r2SCAN with HSE06 band edges predicts that Hf vacancy in HfTiO4 [I41/a] has a (4-/+) transition level above the valence band of 1.51 eV and a (4-/+) transition level below the conduction band of 3.45 eV. r2SCAN with HSE06 band edges gives Mn substituting for Nb (Mn<sub>Nb</sub>) in Nb<sub>2</sub>Sr<sub>4</sub>O<sub>9</sub> [P6<sub>3</sub>/m, No. 176] a (-/0) acceptor level above the valence band of 1.83 eV, a (-/0) acceptor level below the conduction band of 3.58 eV, a (2-/-) double acceptor level above the valence band of 4.48 eV and a (2-/-) double acceptor level below the conduction band of 0.94 eV. DD-RSH-CAM predicts that N substituting for Te (N<sub>Te</sub>) in SnHgAg<sub>2</sub>Te<sub>2</sub>S<sub>2</sub> [C2, No. 5] has a (-/0) acceptor level above the valence band of 0.10 eV and a (-/0) acceptor level below the conduction band of 0.68 eV. r2SCAN gives Hf on Al's site next to Hf on Al's site in rhombohedral LaAlO3 [R-3c] (remark: the host may rearrange around Hf_Al–Hf_Al(0)) a (0/2+) transition level above the valence band of 4.08 eV. HSE06 predicts that P substituting for Si (P<sub>Si</sub>) in CdCu<sub>2</sub>SiSe<sub>3</sub>S [Cm, No. 8] has a (0/+) donor level above the valence band of 1.30 eV, a (0/+) donor level below the conduction band of 0.37 eV, a (-/0) acceptor level above the valence band of 1.49 eV and a (-/0) acceptor level below the conduction band of 0.18 eV. HSE06 predicts that O substituting for P (O<sub>P</sub>) in CdP<sub>4</sub> [P2<sub>1</sub>/c, No. 14] (4e site (0.26, 0.21, 0.75)) has a (-/+) transition level above the valence band of 0.34 eV and a (-/+) transition level below the conduction band of 0.69 eV. HSE06 gives Cu on the Sn site (Cu<sub>Sn</sub>) in černýite (SnCdCu<sub>2</sub>S<sub>4</sub>) (remark: further charges may be stable) a (2-/-) double acceptor level above the valence band of 0.71 eV and a (2-/-) double acceptor level below the conduction band of 0.49 eV. r2SCAN with HSE06 band edges gives W substituting for Ta (W<sub>Ta</sub>) in TaScO<sub>4</sub> [Pnc2, No. 30] (remark: further charges may be stable) a (0/+) donor level above the valence band of 3.83 eV, a (0/+) donor level below the conduction band of 1.41 eV, a (-/0) acceptor level above the valence band of 4.51 eV, a (-/0) acceptor level below the conduction band of 0.73 eV, a (2-/-) double acceptor level above the valence band of 4.81 eV and a (2-/-) double acceptor level below the conduction band of 0.43 eV. HSE06 predicts that a H interstitial defect (H<sub>i</sub>) in Ge<sub>3</sub>TeSe<sub>2</sub> [P3m1, No. 156] has a (-/+) transition level above the valence band of 0.44 eV and a (-/+) transition level below the conduction band of 0.26 eV. DD-RSH-CAM gives Al substituting for Zn (Al<sub>Zn</sub>) in Rh<sub>2</sub>ZnSe<sub>4</sub> [Fd-3m, No. 227] a (0/+) donor level above the valence band of 1.27 eV and a (0/+) donor level below the conduction band of 0.08 eV. r2SCAN with HSE06 band edges predicts that La substituting for Ba (La<sub>Ba</sub>) in ZrPtBa<sub>2</sub>O<sub>6</sub> [Fm-3m, No. 225] (remark: further charges may be stable) has a (0/+) donor level above the valence band of 2.71 eV and a (0/+) donor level below the conduction band of 0.60 eV. HSE06 predicts that Cu on the Si site (Cu<sub>Si</sub>) in orthorhombic Cu<sub>8</sub>SiSe<sub>6</sub> (remark: By its imaginary polar vibration the perfect crystal would distort at 0 K, and these numbers are for the undistorted form) has a (2-/-) double acceptor level above the valence band of 0.47 eV, a (2-/-) double acceptor level below the conduction band of 0.83 eV, a (3-/2-) triple acceptor level above the valence band of 1.06 eV and a (3-/2-) triple acceptor level below the conduction band of 0.23 eV. r2SCAN gives Al on Si's site next to C on O's site in alpha-quartz SiO2 [P3221] (remark: Al_Si–C_O(-1) is lower with its parts further apart) a (2-/-) double acceptor level above the valence band of 5.18 eV. DD-RSH-CAM predicts that N substituting for S (N<sub>S</sub>) in stannite-type HgCu<sub>2</sub>GeS<sub>4</sub> has a (-/0) acceptor level above the valence band of 0.93 eV and a (-/0) acceptor level below the conduction band of 0.51 eV. r2SCAN with HSE06 band edges gives Mo on the In site (Mo<sub>In</sub>) in MoIn<sub>6</sub>O<sub>12</sub> [R-3, No. 148] (remark: further charges may be stable) a (0/2+) transition level above the valence band of 3.22 eV and a (0/2+) transition level below the conduction band of 0.45 eV. r2SCAN with HSE06 band edges gives O substituting for N (O<sub>N</sub>) in chalcopyrite SnZnN<sub>2</sub> [I-42d, No. 122] (remark: further charges may be stable) a (0/+) donor level above the valence band of 1.17 eV. r2SCAN predicts that the Nb-H pair (Nb<sub>Mo</sub>–H<sub>i</sub>) in 2H-MoS<sub>2</sub> (remark: at or just beyond a band edge in HSE06) has a (-/0) acceptor level above the valence band of 1.11 eV. r2SCAN with HSE06 band edges gives Ni on Sn's site in rutile SnO2 [P42/mnm] a (0/2+) transition level above the valence band of 0.27 eV. DD-RSH-CAM gives F substituting for O (F<sub>O</sub>) in Ba<sub>4</sub>O<sub>3</sub> [P-43m, No. 215] a (0/+) donor level above the valence band of 0.37 eV and a (0/+) donor level below the conduction band of 0.07 eV. DD-RSH-CAM gives Te vacancy in Dy4Te3S4 [C2/m] (site 4i at 0.37 0 0.63) (remark: further charges may be stable; 4f levels left out) a (0/2+) transition level above the valence band of 0.37 eV and a (0/2+) transition level below the conduction band of 1.87 eV. r2SCAN with HSE06 band edges gives the O self-interstitial (O<sub>i</sub>) in ZrSrO<sub>3</sub> [Pnma, No. 62] a (+/2+) double donor level above the valence band of 0.36 eV. HSE06 gives F on S's site in W2SeS3 [Pm] (site 1b at -0.0 0.5 0.75) a (0/+) donor level above the valence band of 0.76 eV, a (0/+) donor level below the conduction band of 0.78 eV, a (-/0) acceptor level above the valence band of 1.36 eV and a (-/0) acceptor level below the conduction band of 0.18 eV. r2SCAN with HSE06 band edges predicts that Nb on Sc's site in ScNbO4 [Pnc2] has a (+/2+) double donor level above the valence band of 3.88 eV, a (+/2+) double donor level below the conduction band of 1.04 eV, a (0/+) donor level above the valence band of 4.29 eV, a (0/+) donor level below the conduction band of 0.63 eV, a (-/0) acceptor level above the valence band of 4.42 eV and a (-/0) acceptor level below the conduction band of 0.50 eV. r2SCAN with HSE06 band edges predicts that Mn substituting for Ga (Mn<sub>Ga</sub>) in luzonite Ga<sub>0.75</sub>Al<sub>0.25</sub>As has a (-/0) acceptor level above the valence band of 0.20 eV and a (-/0) acceptor level below the conduction band of 1.46 eV.